DFT results

[r2SCAN] TiTe2, sheet: lowest Γ-point phonon frequency excluding acoustic modes (imaginary reported as negative) = 97.95 1/cm
[SevenNet-0 (machine-learned potential)] Ni6MoNb (P-6m2): atomic volume = 12 Å³ per atom